DD-r²SCAN run on β-Si3N4 [P63/m], Re on Si's site, net spin 2 μB at charge -5 and 1 μB at charge -6 (remark: an unsure charge correction; such barriers missed their lab check, and real ones can be far lower) finished: classical electron trapping barrier from configuration-coordinate potential energy curves, defect charge -5 before capture = 0.00 eV, Marcus-theory energy barrier to electron capture, initial charge -5 = 0.00 eV
r²SCAN+rVV10 run on monoclinic Hf0.5Zr0.5O2, space group P21/c, with Al on 6.25% and W on 3.12% of cation sites, zero pressure, one Zr15Hf14Al2WO64 SQS (remark: not checked against measurements) finished: K_VRH = 192 GPa, arithmetic mean of the Voigt and Reuss shear moduli = 89 GPa
hybrid DFT (HSE06) run on cubic BAs [F-43m, #216], Cu replacing B finished: nearest-neighbour Cu–As distance, charge state -2 = 2.19 Å, off-center distance of the Cu dopant, charge state -2 = 0.01 Å
DFT (r2SCAN) run on amorphous InGaZnO4 generated with a cooling rate of 3 K/ps, O atom (bonded to 1 In, 1 Ga and 2 Zn at 2.00 to 2.36 Å), non-defective cell, melt-quench realization 3 (remark: such values missed their lab check; a learned potential made the glass) finished: ¹⁷O C_Q = 2.36 MHz, asymmetry parameter η of the electric field gradient tensor = 0.46
r²SCAN+rVV10 run on unsupported (001) nanosheet of 8 cation layers taken from the Pbcn polymorph of GeO2 (isostructural with α-PbO2), Miller indices referred to a 4.3 × 5.3 × 4.8 Å cell, clean surface (remark: not checked against measurements) finished: effective coordination number in cation layer 1 from the surface, averaged over both faces = 4.0, effective coordination number in cation layer 2 from the surface, averaged over both faces = 6.0, effective coordination number in cation layer 3 from the surface, averaged over both faces = 5.9, effective coordination number in cation layer 4 from the surface, averaged over both faces = 6.0
harmonic transition-state theory on r²SCAN+rVV10//rev-vdW-DF2 run on SiCl2N(CH3)2(ads) → N(CH3)2(ads) + SiCl2(ads) on hexagonal MoSi2(10-11) (Si termination) (remark: the same calculation in rev-vdW-DF2 missed its lab check on barriers; no saddle was found on the path) finished: log10 of the forward rate coefficient in s⁻¹ at 200 °C = 8.8, log10 of the forward rate coefficient in s⁻¹ at 300 °C = 9.8, log10 of the forward rate coefficient in s⁻¹ at 400 °C = 10.5, log10 of the reverse rate constant in s⁻¹ at 300 °C, per site at unit coverages = 6.8
RPBE//rev-vdW-DF2 run on reaction Ru(C6H6)(tmm)* → Ru(tmm)* + C6H6* on Ru(0001), tmm: trimethylenemethane (remark: this method puts whole depositions too far uphill) finished: reaction energy at infinite separation of the adsorbed species = -1.77 eV
binary-encounter-Bethe (BEB) theory on Hartree-Fock orbitals with an ωB97M-V threshold run on gaseous W(CO)3(PH3), name: tricarbonyl(phosphine)tungsten (remark: not checked against measurements; Hartree-Fock's electronic state may differ from DFT's) finished: total EI cross section (8 eV) = 0.126 Å², total EI cross section (10 eV) = 1.33 Å², total EI cross section (12 eV) = 2.48 Å², total EI cross section (15 eV) = 4.05 Å², total EI cross section (20 eV) = 7.45 Å², total EI cross section (30 eV) = 13.0 Å²